Calculated properties

Crystal, Symmetry, Theory, Result
CrSr2Cl6, No. 14, r²SCAN+U+rVV10 shifted to the HSE06 gap, refractive index at long wavelengths 1.74; electronic permittivity 3.04; refractive index at 589 nm 1.77; birefringence at long wavelengths 0.019; birefringence at 589 nm 0.021; Abbe number 46
FeH6P3O12, No. 167, r²SCAN+U shifted to the HSE06 gap, refractive index at long wavelengths 1.52; electronic permittivity 2.32; refractive index at 589 nm 1.54; birefringence at long wavelengths 0.002; birefringence at 589 nm 0.004; Abbe number 36
ZrNa2GeO5, No. 14, r²SCAN shifted to the HSE06 gap, refractive index at long wavelengths 1.77; electronic permittivity 3.15; refractive index at 589 nm 1.80; birefringence at long wavelengths 0.033; birefringence at 589 nm 0.037; Abbe number 38
Zn4KSbO7, No. 186, r²SCAN shifted to the HSE06 gap, refractive index at long wavelengths 1.90; electronic permittivity 3.60; refractive index at 589 nm 1.96; birefringence at long wavelengths 0.008; birefringence at 589 nm 0.010; Abbe number 15
C16H12Cl2O3, No. 9, r²SCAN+rVV10 shifted to the HSE06 gap, refractive index at long wavelengths 1.79; electronic permittivity 3.20; refractive index at 589 nm 1.84; birefringence at long wavelengths 0.404; birefringence at 589 nm 0.466; Abbe number 22
WVBaO6, No. 5, r²SCAN+U shifted to the HSE06 gap, refractive index at long wavelengths 2.03; electronic permittivity 4.14; refractive index at 589 nm 2.10; birefringence at long wavelengths 0.197; birefringence at 589 nm 0.238; Abbe number 16
Ga2BaPo4, No. 97, r²SCAN+rVV10 shifted to the HSE06 gap, refractive index at long wavelengths 3.18; electronic permittivity 10.1; refractive index at 589 nm 4.24; birefringence at long wavelengths 0.397; birefringence at 589 nm 1.182; onset of direct absorption at 1 per μm 1.74 eV
NaYGe2O6, C2/c, r²SCAN shifted to the HSE06 gap, refractive index at long wavelengths 1.71; electronic permittivity 2.94; refractive index at 589 nm 1.73; birefringence at long wavelengths 0.023; birefringence at 589 nm 0.024; Abbe number 50
Li4SiSe4, No. 63, r²SCAN shifted to the HSE06 gap, refractive index at long wavelengths 2.15; electronic permittivity 4.61; refractive index at 589 nm 2.24; birefringence at long wavelengths 0.039; birefringence at 589 nm 0.046; Abbe number 17
Rb2V3O8, P4bm, r²SCAN+U shifted to the HSE06 gap, refractive index at long wavelengths 1.87; electronic permittivity 3.50; refractive index at 589 nm 1.94; birefringence at long wavelengths 0.025; birefringence at 589 nm 0.015; Abbe number 14
BeZn3Te4, No. 121, r²SCAN shifted to the HSE06 gap + SOC, refractive index at long wavelengths 2.70; electronic permittivity 7.31; refractive index at 589 nm 2.94; birefringence at long wavelengths 0.009; birefringence at 589 nm 0.013; onset of direct absorption at 1 per μm 2.62 eV
Ba3SbP, No. 14, r²SCAN+rVV10 shifted to the HSE06 gap, refractive index at long wavelengths 2.94; electronic permittivity 8.67; refractive index at 589 nm 3.62; birefringence at long wavelengths 0.184; birefringence at 589 nm 0.443; onset of direct absorption at 1 per μm 1.45 eV